Simulation summary

monoclinic Cu7AuIn4 [P2/m, No. 10] by r2SCAN -> ρ_calc 10.01 g/cm³, mean nearest-neighbor separation 2.643 angstrom, lattice parameter along the a axis 5.427 angstrom, lattice constant b 4.370 angstrom, lattice constant c 7.702 angstrom, β (conventional cell) 90.64 °
triclinic ordered Mg0.5Zn0.5S0.75Se0.25 [P1, No. 1], P1 chemical order, 67% hetero-pairs by r2SCAN -> ρ_calc 3.369 g/cm³, mean nearest-neighbor separation 2.386 angstrom, lattice parameter along the a axis 6.859 angstrom, lattice constant b 7.893 angstrom, lattice constant c 7.913 angstrom
trigonal In3N2P [P3m1, No. 156] by PBEsol -> ρ_calc 6.056 g/cm³, mean nearest-neighbor separation 2.220 angstrom, lattice parameter along the a axis 3.702 angstrom, lattice constant c 9.323 angstrom, average distance from the In site to its first coordination shell 2.211 angstrom
TiMo2TaO8 [Pmm2] by r²SCAN+rVV10 -> ρ_calc 6.613 g/cm³, mean nearest-neighbor separation 2.017 angstrom, lattice parameter along the a axis 2.851 angstrom, lattice constant b 9.667 angstrom, lattice constant c 4.999 angstrom, mean O-site bond distance (CN = 3) 2.028 angstrom